{"compound": "Te4O9", "space_group": "R-3, #148", "method": "r2SCAN+rVV10", "shear modulus μ [GPa]": 29.9, "tensile modulus [GPa]": 75.4, "Poisson's coefficient ν": 0.26, "calculated density [g/cm3]": 5.98, "bulk modulus [GPa]": 44.4, "universal elastic anisotropy index": 2.1, "expt.": "density = 5.9 g/cm³ (single crystal)"}
{"compound": "Lu2TiO5", "space_group": "Cmcm", "method": "r2SCAN", "calculated density [g/cm3]": 7.15}
{"compound": "Ca3Pd2Ga2", "space_group": "Pbcm", "method": "r2SCAN", "EFG tensor eigenvalue Vzz for Pd [×10²¹ V/m²]": 10.9, "EFG asymmetry (Pd)": 0.84, "magnitude of CQ(Pd) [MHz]": 174, "highest Pd NQR frequency [MHz]": 47.4}
{"compound": "IrSCl", "space_group": "P3m1", "method": "r2SCAN+rVV10 shifted to the HSE06 gap", "static refractive index n(0)": 2.84, "electronic contribution to the dielectric constant": 8.08, "real refractive index (589 nm)": 3.12, "long-wavelength refractive-index anisotropy": 0.581, "birefringence at 589 nm": 0.735, "νd": 7.0}
{"compound": "La2MgSb2", "space_group": "P4/mbm, #127", "method": "r2SCAN+rVV10", "La 5d orbital occupancy per atom": 2.3, "barycentre of the filled part of the La 5d band referenced to the Fermi energy [eV]": -2.33, "La 4f orbital occupancy per atom": 0.2, "barycentre of the filled part of the La 4f band referenced to the Fermi energy [eV]": -1.75, "Sb 5s orbital occupancy per atom": 1.5, "barycentre of the filled part of the Sb 5s band referenced to the Fermi energy [eV]": -9.35}
{"compound": "Y4Ni4In", "space_group": "C2/m", "method": "r2SCAN", "elastic stiffness C46 [GPa]": 3.2}
{"compound": "YPtAs", "space_group": "P63/mmc, #194", "method": "r2SCAN", "interband ε2 averaged over 800–2500 nm": 22}
{"compound": "PtAgAu", "space_group": "C2/m", "method": "r2SCAN", "bare conduction-electron plasma energy Ep [eV]": 5.77, "lowest principal unscreened plasma frequency [eV]": 5.28, "first (lowest) plasmon energy [eV]": 23.02, "Q_LSP (−ε′/ε″) at 633 nm": 0.33, "absorptance averaged over the solar spectrum in the opaque limit [%]": 36, "visible light transmission (VLT) through a 10 nm film [%]": 25}
{"compound": "Sr3Bi4", "space_group": "Cmcm, #63", "method": "r2SCAN+rVV10", "bare conduction-electron plasma energy Ep [eV]": 1.60, "lowest principal unscreened plasma frequency [eV]": 1.16, "first (lowest) plasmon energy [eV]": 11.65, "absorptance averaged over the solar spectrum in the opaque limit [%]": 51, "visible light transmission (VLT) through a 10 nm film [%]": 30, "bandwidth of hyperbolic dispersion [eV]": 0.18}
{"compound": "SrSbS2I", "space_group": "P21/m, #11", "method": "r2SCAN+rVV10", "volume [Å^3/atom]": 33.2}
{"compound": "NaHgIn", "space_group": "P-6m2", "method": "r2SCAN", "imaginary dielectric function ε2 (interband only) at 3 eV": 7.1, "imaginary dielectric function ε2 (interband only) at 5 eV": 2.5}
{"compound": "Y2CoIr4P3", "space_group": "P-4m2, #115", "method": "r2SCAN", "mean Bader charge on yttrium atoms [e]": 1.81, "mean Bader charge on cobalt atoms [e]": 0.26, "mean Bader charge on iridium atoms [e]": -0.79, "mean Bader charge on phosphorus atoms [e]": -0.24}
{"compound": "Ta3Zn4", "space_group": "I4/mmm, #139", "method": "r2SCAN", "Re εr at 633 nm wavelength": 3.3, "absorptive part ε2 of the complex permittivity for 633 nm light": 19}
{"compound": "Rb2F13", "space_group": "P-1, #2", "method": "r2SCAN", "volume [Å^3/atom]": 15.9}
{"compound": "BaPdO3", "space_group": "P63cm, #185", "method": "HSE06", "theoretical band-gap energy [eV]": 3.30}
{"compound": "ZnP4", "space_group": "P21/c", "method": "r2SCAN", "shortest P–P bond length [Å]": 2.18, "Zn–P nearest-neighbor distance [Å]": 2.47}
{"compound": "RbNa2SbF6", "space_group": "R3, #146", "method": "HSE06", "theoretical minimum direct band gap [eV]": 6.03, "theoretical Eg^SOC [eV]": 5.92, "theoretical minimum direct band gap with spin-orbit coupling [eV]": 5.99}
{"compound": "KYFeCl6", "space_group": "C2, #5", "method": "r2SCAN+U+rVV10", "local magnetic moment on Fe [Bohr magnetons]": 3.63}
{"compound": "ScCoNiSn", "space_group": "F-43m", "method": "r2SCAN", "dip position in the reflection spectrum [nm]": 430, "R_min at the reflectivity dip [%]": 40}
{"compound": "AgMnO2", "space_group": "Cmcm, #63", "method": "r2SCAN+U", "E_f [eV/atom]": -1.40}
{"compound": "Y2Zn5Al3", "space_group": "Ibam, #72", "method": "r2SCAN", "bare conduction-electron plasma energy Ep [eV]": 5.36, "lowest principal unscreened plasma frequency [eV]": 5.18, "first (lowest) plasmon energy [eV]": 13.49, "absorptance averaged over the solar spectrum in the opaque limit [%]": 41, "visible light transmission (VLT) through a 10 nm film [%]": 22, "bandwidth of hyperbolic dispersion [eV]": 0.00}
{"compound": "ZrRh4Zn2Ga", "space_group": "P4/mmm", "method": "r2SCAN", "Re εr at 633 nm wavelength": 9.7, "absorptive part ε2 of the complex permittivity for 633 nm light": 19}
{"compound": "BaRhPdAl5", "space_group": "Imm2, #44", "method": "r2SCAN", "EFG tensor eigenvalue Vzz for Pd [×10²¹ V/m²]": -2.34, "EFG asymmetry (Pd)": 0.29, "magnitude of CQ(Pd) [MHz]": 37.3, "highest Pd NQR frequency [MHz]": 11.0}
{"compound": "α-TiNI", "space_group": "Pmmn", "method": "HSE06", "theoretical minimum direct band gap [eV]": 0.54, "theoretical Eg^SOC [eV]": 0.47, "theoretical minimum direct band gap with spin-orbit coupling [eV]": 0.47}